At the ωB97M-V//r2SCAN+rVV10 level, the reaction OH* + CF3C2H4SH → C3H4F3S* + H2O on a-HfO₂ with a surface OH coverage of 6.7 per nm² (1.19 nm² cell) (remark: r2SCAN+rVV10 missed its lab check on barriers; one patch of a glass that a learned potential made) shows an activation energy from the adsorbed state of 0.26 eV and an apparent activation energy relative to the separated reactants of -0.91 eV.
At the r2SCAN+rVV10 level, the reaction Ru(chd)(CO)3 → Ru(chd)(CO)2* + CO* (Ru(chd)(CO)3 = tricarbonyl(1,3-cyclohexadiene)ruthenium) at a full inhibitor layer of butanal (bound by butanal → C4H7O* + ½ H2; 5.6 per nm²) on bare TiN(100) (1.78 nm² cell) (remark: not checked against measurements; a structure isn't fully relaxed; from a constrained structure, not a true saddle; its electronic state is in doubt) shows an activation energy from the adsorbed state of 5.40 eV.